| crystal | space group | method | ΔE_f [eV/atom] |
|---|---|---|---|
| Tl4V2O7·2H2O | P-1 | r2SCAN+rVV10 | -1.6 |